{"formula": "Hf2TiN3", "sg": "C2/m, #12", "xc": "optB86b-vdW", "average DOS within approximately ±0.4 eV of the Fermi level [states/eV per atom]": 0.385}
{"formula": "yttrium monochloride", "sg": "R-3m, #166", "case": "2D sheet, 2-layer", "xc": "rev-vdW-DF2", "cleavage energy [J/m^2]": 0.23}
{"formula": "WSiC2", "sg": "R3m", "case": "(11-20) surface, 4.6 Å film", "xc": "DFT-PBEsol", "vacuum work function [eV]": 4.67}
{"formula": "ZrPt2Se2S4", "case": "2D sheet", "xc": "GFN1-xTB (tight binding)", "reciprocal of the direction-averaged inverse hole effective mass [mₑ]": 1.377}
{"formula": "Al5Sb2As3", "sg": "Cm, #8", "xc": "PET-MAD-S 1.6 (machine-learned potential)", "transverse elastic wave velocity in the polycrystal [km/s]": 2.961, "Debye temperature (elastic) [K]": 333.1}
{"formula": "InAl4P5(11-20) surface", "sg": "R3m, #160", "case": "d_slab = 7.8 Å", "xc": "PBE+D3(BJ)", "remark": "doubtful: it includes the strain energy of another functional's geometry", "surface energy σ [J/m^2]": 1.05}
{"formula": "PdAuSn8", "sg": "C222, #21", "xc": "r²SCAN+rVV10", "V/N [Å³ per atom]": 24.3}
{"formula": "BiTeCl", "sg": "P63mc", "case": "sheet, 1 layer", "xc": "SevenNet-l3i5+D3(BJ) (machine-learned potential)", "cleavage energy [J/m^2]": 0.27}
{"formula": "calcium orthostannate(010) surface", "sg": "Pbam, #55", "case": "d_slab = 14.5 Å", "xc": "DFT-PBEsol", "VBM depth below vacuum [eV]": 5.12}
{"formula": "iron palladium", "sg": "P-6m2, #187", "xc": "MEAM (force field)", "Hill-averaged shear modulus GH [GPa]": 44.55, "modulus of elasticity (Hill average) [GPa]": 123.0, "elastic stiffness constant C11 [GPa]": 280.8, "elastic stiffness constant C12 [GPa]": 162.0, "elastic stiffness constant C13 [GPa]": 125.0, "elastic stiffness constant C33 [GPa]": 201.4}
{"formula": "SnSi5C6", "sg": "P31m", "case": "(10-10) surface, 14.3 Å film", "xc": "DFT-PBE", "surface energy σ [J/m^2]": 2.36}
{"formula": "GaBSb2(11-20) surface", "sg": "P3m1, #156", "case": "d_slab = 4.0 Å", "xc": "DFT-PBEsol", "surface energy σ [J/m^2]": 0.45}
{"formula": "Nb4N5", "sg": "I4/m, #87", "xc": "DFT-PBE", "formation energy from the elements [eV atom⁻¹]": -1.09}
{"formula": "magnesium phosphide", "sg": "P-3m1, #164", "case": "neutral O interstitial (O_i), supercell of 30 atoms", "xc": "HSE06@PBE", "calculated width of the largest electronic gap close to EF [eV]": 1.991, "calculated electronic gap between occupied and empty levels [eV]": 1.991, "measured": "undoped Mg3P2 (Ia-3): band gap = 1.6 eV (approximate value)"}
{"formula": "W4SSe7", "sg": "P3m1, #156", "case": "neutral antisite S on the Se sublattice (SSe) (site 6 of 7), supercell size: 36 atoms, reference: pure elements", "xc": "SCAN", "remark": "doubtful: it includes the strain energy of another functional's geometry", "energy of formation [eV]": -0.57}
{"formula": "HfZrSe4(100) surface", "sg": "I-4m2, #119", "case": "d_slab = 5.3 Å", "xc": "LAK", "VBM depth below vacuum [eV]": 6.11}
{"formula": "Ti2S2Se", "sg": "P-3m1", "xc": "PBE+D3(BJ)", "V/N [Å³ per atom]": 21.9}
{"formula": "CoAuCu2Sn4", "sg": "P3m1, #156", "case": "In substituting for Sn (InSn) (next to 3 Co and 3 Cu), 25% In-doped", "xc": "WC", "average DOS within approximately ±0.4 eV of the Fermi level [states/eV per atom]": 0.531}
{"formula": "Si2CGe(100) surface", "sg": "Pmn21, #31", "case": "d_slab = 3.4 Å", "xc": "DFT-PBE", "VBM depth below vacuum [eV]": 4.85}
{"formula": "MgTiB4", "sg": "Immm, #71", "xc": "DFT-r2SCAN", "average DOS within approximately ±0.4 eV of the Fermi level [states/eV per atom]": 0.232}
{"formula": "Ta2O5", "sg": "Pmmn", "case": "N substituting for O (site 3 of 3), 10% N", "xc": "DFT (LDA)", "remark": "doubtful", "total magnetization of the cell [μB]": 0.143, "largest on-site spin moment [μB]": 0.040}
{"formula": "lanthanum nickel borocarbide", "sg": "I4/mmm, #139", "case": "neutral C monovacancy (VC), supercell of 30 atoms", "xc": "DFT-PBE", "average DOS within approximately ±0.4 eV of the Fermi level [states/eV per atom]": 0.437}
{"formula": "In3AlP3Sb", "sg": "Pmm2, #25", "xc": "DFT (LDA)", "calculated bandgap energy [eV]": 0.16}
{"formula": "9R-ZnS", "sg": "R3m", "xc": "PBE+D3(BJ)", "calculated width of the largest electronic gap close to EF [eV]": 2.040, "calculated electronic gap between occupied and empty levels [eV]": 2.040, "measured": "ZnS (β (cubic)): band gap = 3.6 eV (direct)"}